low-density amorphous InGaZnO₄ (5.53 g/cm³), O atom (neighbours Zn at 1.89 Å (which has 4 O), Zn at 1.91 Å (4 O), In at 2.13 Å (6 O)), quenched structure 8, no defects, broadening of 1 eV, energy axis shifted so the ZnO peak matches experiment; r2SCAN with half a core hole (remark: such values missed their lab check; a learned potential made the glass); onset of the O K-edge absorption (where the cross-section reaches 0.25 Mb): 531.40 eV; centroid of the O K-edge absorption (over 528 to 548 eV): 538.33 eV; peak energy of the O K-edge absorption (1st of 4 peaks): 533.8 eV; peak energy of the O K-edge absorption (2nd of 4 peaks): 536.2 eV; peak energy of the O K-edge absorption (3rd of 4 peaks): 538.5 eV; peak energy of the O K-edge absorption (4th of 4 peaks): 545.8 eV
amorphous In-Ga-Zn oxide (In:Ga:Zn = 3:2:1), O atom (of a hydroxyl; neighbours Ga at 1.93 Å (which has 5 O), In at 2.23 Å (6 O); H at 0.987 Å; 0.99 Å from the defect) at interstitial H (charge +1; as a hydroxyl; nearest metals Ga at 2.4 Å, In at 2.6 Å, Ga at 2.7 Å, Ga at 3.1 Å and Ga at 3.2 Å), 1 eV broadening, energy scale calibrated to ZnO's measured peak; LAK with a full core hole on r2SCAN geometries (remark: such values missed their lab check; a learned potential made the glass; includes a lasting rearrangement of the glass); onset of the O K-edge absorption (where the cross-section reaches 0.25 Mb): 533.59 eV; centroid of the O K-edge absorption (over 528 to 548 eV): 539.28 eV; peak energy of the O K-edge absorption (1st of 3 peaks): 536.3 eV; peak energy of the O K-edge absorption (2nd of 3 peaks): 538.6 eV; peak energy of the O K-edge absorption (3rd of 3 peaks): 544.5 eV
amorphous In-Ga oxide (In:Ga = 1:2), O atom (neighbours Ga at 1.80 Å (which has 4 O), Ga at 1.86 Å (4 O), In at 2.22 Å (5 O)), defect-free, quenched sample 8, 1 eV broadening, energy scale calibrated to ZnO's measured peak; r2SCAN with a full core hole (remark: such values missed their lab check; a learned potential made the glass); onset of the O K-edge absorption (where the cross-section reaches 0.25 Mb): 532.35 eV; centroid of the O K-edge absorption (over 528 to 548 eV): 538.78 eV; peak energy of the O K-edge absorption (1st of 2 peaks): 533.8 eV; peak energy of the O K-edge absorption (2nd of 2 peaks): 537.7 eV
amorphous multicomponent oxide with In, Ga and Zn cations in a mole ratio of 2:3:1, O atom (neighbours Ga at 1.86 Å (which has 4 O), Ga at 1.91 Å (4 O), In at 2.13 Å (5 O)), lower-energy rearrangement of defect-free quenched sample 7, with a broadening of 1 eV, photon energies calibrated to the peak measured for ZnO; LAK with a full core hole on r2SCAN geometries (remark: such values missed their lab check; a learned potential made the glass); onset of the O K-edge absorption (where the cross-section reaches 0.25 Mb): 532.66 eV; centroid of the O K-edge absorption (over 528 to 548 eV): 538.46 eV; peak energy of the O K-edge absorption (1st of 2 peaks): 534.5 eV; peak energy of the O K-edge absorption (2nd of 2 peaks): 547.0 eV
amorphous Ga-Zn oxide (Ga:Zn = 2:1), O atom (neighbours Ga at 1.85 Å (which has 4 O), Ga at 1.92 Å (4 O), Zn at 1.95 Å (3 O); 1.98 Å from the defect) at an O vacancy (charge +2; the missing O was bonded to 2 Ga and 1 Zn; nearest metals Ga at 2.3 Å, Zn at 2.3 Å, Ga at 2.4 Å, Ga at 3.1 Å and Ga at 3.4 Å), 1 eV broadening, energy scale calibrated to ZnO's measured peak; r2SCAN with half a core hole (remark: such values missed their lab check; a learned potential made the glass); onset of the O K-edge absorption (where the cross-section reaches 0.25 Mb): 532.61 eV; centroid of the O K-edge absorption (over 528 to 548 eV): 538.94 eV; peak energy of the O K-edge absorption (1st of 4 peaks): 535.2 eV; peak energy of the O K-edge absorption (2nd of 4 peaks): 536.9 eV; peak energy of the O K-edge absorption (3rd of 4 peaks): 539.1 eV; peak energy of the O K-edge absorption (4th of 4 peaks): 544.2 eV
amorphous InZnO_x (In/Zn = 2/1), O atom (neighbours In at 2.08 Å (which has 5 O), In at 2.23 Å (6 O), In at 2.24 Å (5 O), In at 2.28 Å (6 O)), quenched structure 3, no defects, broadening of 1 eV, energy axis shifted so the ZnO peak matches experiment; LAK with a full core hole on r2SCAN geometries (remark: such values missed their lab check; a learned potential made the glass); onset of the O K-edge absorption (where the cross-section reaches 0.25 Mb): 531.29 eV; centroid of the O K-edge absorption (over 528 to 548 eV): 538.46 eV; peak energy of the O K-edge absorption (1st of 4 peaks): 533.1 eV; peak energy of the O K-edge absorption (2nd of 4 peaks): 536.6 eV; peak energy of the O K-edge absorption (3rd of 4 peaks): 540.7 eV; peak energy of the O K-edge absorption (4th of 4 peaks): 544.5 eV